{"formula": "TiPd2In", "sg": "P63/mmc", "xc": "HSE06 hybrid DFT", "average DOS within approximately ±0.2 eV of the Fermi level [states/eV per atom]": 0.294}
{"formula": "Ga3Ir2Pd", "sg": "P4/mmm, no. 123", "case": "(1 0 1) facet, film 5.6 angstroms in thickness", "xc": "DFT (PBEsol)", "average DOS within approximately ±0.2 eV of the Fermi level [states/eV per atom]": 0.477}
{"formula": "Ag9Cu", "sg": "C2/m", "xc": "DFT (PBEsol)", "average DOS within approximately ±0.2 eV of the Fermi level [states/eV per atom]": 0.273}
{"formula": "In2NZr4", "sg": "I41/amd, no. 141", "case": "(0 0 1) facet, film 13.8 angstroms in thickness", "xc": "HISS", "average DOS within approximately ±0.2 eV of the Fermi level [states/eV per atom]": 0.560}
{"formula": "CoSc3Zn2", "sg": "P4/mmm, no. 123", "case": "(1 1 0) facet, film 6.8 angstroms in thickness", "xc": "r2SCAN meta-GGA", "average DOS within approximately ±0.2 eV of the Fermi level [states/eV per atom]": 0.803, "degree of spin polarisation around EF [%]": 13.70, "maximum local spin moment [Bohr magnetons]": 1.444}
{"formula": "AgHfInPd", "sg": "F-43m, no. 216", "xc": "DFT-LDA", "average DOS within approximately ±0.2 eV of the Fermi level [states/eV per atom]": 0.396, "mean Fermi velocity ⟨vF⟩ [10⁵ m/s]": 5.395}
{"formula": "C2NNbTi2", "sg": "I4mm, no. 107", "case": "(1 1 0) facet, film 13.0 angstroms in thickness", "xc": "r2SCAN meta-GGA", "average DOS within approximately ±0.2 eV of the Fermi level [states/eV per atom]": 0.353}
{"formula": "MoSi2-type PdTi2", "sg": "I4/mmm, no. 139", "case": "(1 0 1) facet, film 8.8 angstroms in thickness", "xc": "r2SCAN meta-GGA", "average DOS within approximately ±0.2 eV of the Fermi level [states/eV per atom]": 1.008}
{"formula": "MgPdRhSc", "case": "slab cut parallel to the (110) plane, thickness ≈ 11 Å, Ag substituted for the outermost Mg", "xc": "HSE06 hybrid DFT", "average DOS within approximately ±0.2 eV of the Fermi level [states/eV per atom]": 0.341}
{"formula": "MnRhTe", "sg": "F-43m", "xc": "r2SCAN+SOC", "average DOS within approximately ±0.2 eV of the Fermi level [states/eV per atom]": 0.396, "maximum local spin moment [Bohr magnetons]": 4.005, "maximum absolute m_orb over all atomic sites [Bohr magnetons]": 0.022}
{"formula": "Ag2BaSb2", "sg": "P4/nmm, no. 129", "xc": "optB88-vdW", "average DOS within approximately ±0.2 eV of the Fermi level [states/eV per atom]": 0.343}
{"formula": "Al2CuMgPd2Y3", "sg": "Amm2, no. 38", "case": "(1 1 0) facet, film 7.5 angstroms in thickness", "xc": "DFT (PBEsol)", "average DOS within approximately ±0.2 eV of the Fermi level [states/eV per atom]": 0.687}
{"formula": "Au2Cu", "sg": "P-62m, no. 189", "case": "(10-10) facet, film 19.5 angstroms in thickness", "xc": "vdW-DF-C09", "average DOS within approximately ±0.2 eV of the Fermi level [states/eV per atom]": 0.288}
{"formula": "AlMgZr", "case": "slab cut parallel to the (10-10) plane, with a thickness of about 14 Å, orientation given in the ordered crystal's own axes", "xc": "HISS", "remark": "doubtful: the average over energy may be far from the value at the Fermi level itself, and can even change the other way", "average DOS within approximately ±0.2 eV of the Fermi level [states/eV per atom]": 0.636}
{"formula": "Rh7V3", "sg": "C2/m, no. 12", "xc": "HSE06 hybrid DFT", "average DOS within approximately ±0.2 eV of the Fermi level [states/eV per atom]": 0.521}
{"formula": "C2TaW", "case": "slab cut parallel to the (11-20) plane, film thickness ~7 Å", "xc": "optB88-vdW", "average DOS within approximately ±0.2 eV of the Fermi level [states/eV per atom]": 0.545}
{"formula": "Pd2Ni6N", "sg": "Fm-3m", "xc": "BLYP", "average DOS within approximately ±0.2 eV of the Fermi level [states/eV per atom]": 1.344}
{"formula": "CoSc2Si2", "sg": "C2/m, no. 12", "xc": "HSE06 hybrid DFT", "average DOS within approximately ±0.2 eV of the Fermi level [states/eV per atom]": 0.502}
{"formula": "CMoTi", "case": "slab cut parallel to the (110) plane, thickness ≈ 8 Å, V substituted for the outermost Ti", "xc": "DFT (PBEsol)", "average DOS within approximately ±0.2 eV of the Fermi level [states/eV per atom]": 0.783}
{"formula": "AuMg2Rh", "sg": "P4/mmm, no. 123", "xc": "HISS+SOC", "average DOS within approximately ±0.2 eV of the Fermi level [states/eV per atom]": 0.230, "mean Fermi velocity ⟨vF⟩ [10⁵ m/s]": 7.496}
{"formula": "Al2IrLa", "sg": "Cmcm, no. 63", "case": "(0 0 1) facet, film 14.6 angstroms in thickness", "xc": "DFT (PBEsol)", "average DOS within approximately ±0.2 eV of the Fermi level [states/eV per atom]": 0.570}
{"formula": "FeZn2", "sg": "I4/mmm", "case": "(110) surface, 7.3 Å film", "xc": "DFT (PBEsol)", "average DOS within approximately ±0.2 eV of the Fermi level [states/eV per atom]": 0.514, "maximum local spin moment [Bohr magnetons]": 2.459}
{"formula": "CoMoP2", "sg": "P63/mmc, no. 194", "xc": "DFT (PBEsol)", "remark": "doubtful", "average DOS within approximately ±0.2 eV of the Fermi level [states/eV per atom]": 0.460}
{"formula": "HfMgPt2Sr", "sg": "I-4m2, no. 119", "case": "(1 0 0) facet, film 6.5 angstroms in thickness", "xc": "HISS+SOC", "average DOS within approximately ±0.2 eV of the Fermi level [states/eV per atom]": 0.384}
{"formula": "CoH3Lu", "sg": "Cmcm, no. 63", "case": "(1 0 0) facet, film 5.3 angstroms in thickness", "xc": "DFT (PBEsol)", "average DOS within approximately ±0.2 eV of the Fermi level [states/eV per atom]": 0.382, "maximum local spin moment [Bohr magnetons]": 0.887}
{"formula": "TiNb7", "sg": "I4/mmm", "case": "(100) surface, 11.5 Å film", "xc": "HSE06 hybrid DFT", "average DOS within approximately ±0.2 eV of the Fermi level [states/eV per atom]": 1.107}
{"formula": "Ti4Ga5Sn", "sg": "P4/m", "case": "(110) surface, 4.5 Å film", "xc": "r2SCAN meta-GGA", "average DOS within approximately ±0.2 eV of the Fermi level [states/eV per atom]": 1.051}
{"formula": "BaCuGeSr", "case": "slab cut parallel to the (11-20) plane, ca. 9 Å thick, in the ordered crystal's own setting, outermost Ba sites occupied by La", "xc": "r2SCAN meta-GGA", "average DOS within approximately ±0.2 eV of the Fermi level [states/eV per atom]": 0.395, "degree of spin polarisation around EF [%]": 59.15, "maximum local spin moment [Bohr magnetons]": 0.130}
{"formula": "Nb2Ta", "case": "slab cut parallel to the (001) plane, thickness ≈ 10 Å, Hf substituted for the outermost Nb", "xc": "DFT (PBEsol)", "remark": "doubtful", "average DOS within approximately ±0.2 eV of the Fermi level [states/eV per atom]": 1.225}
{"formula": "Al2CoNi2Ti", "sg": "Cmmm, no. 65", "case": "(0 1 0) facet, film 6.2 angstroms in thickness", "xc": "vdW-DF2", "average DOS within approximately ±0.2 eV of the Fermi level [states/eV per atom]": 0.632}
{"formula": "IrLaOSb", "sg": "P4/nmm, no. 129", "case": "(1 0 0) facet, film 8.4 angstroms in thickness", "xc": "DFT-LDA", "average DOS within approximately ±0.2 eV of the Fermi level [states/eV per atom]": 0.243}
{"formula": "Al3Ga2IrSc3", "sg": "P-62m, no. 189", "case": "(10-10) facet, film 17.2 angstroms in thickness", "xc": "HSE06 hybrid DFT", "average DOS within approximately ±0.2 eV of the Fermi level [states/eV per atom]": 0.335}